Fe4CoPtNi4 [Pm]
functional: EAM (force field)
lowest zone-center optical phonon frequency (negative if imaginary): 56.51 cm^-1

Rh [Fm-3m]
functional: SevenNet-l3i5 (machine-learned potential)
Voigt–Reuss–Hill shear modulus: 102.1 GPa
VRH-averaged elastic modulus E: 271.8 GPa
elastic tensor component C11: 347.2 GPa
elastic tensor component C12: 229.5 GPa
elastic tensor component C44: 147.6 GPa
Poisson's ratio from the Hill-averaged bulk and shear moduli: 0.331
experiment: shear modulus = 154.2 GPa, Young's modulus = 372 GPa (298 K), C11 = 413 GPa (fcc, 300 K), C12 = 194 GPa (single crystal), C44 = 184 GPa (fcc, 300 K), Poisson's ratio = 0.26 (fcc)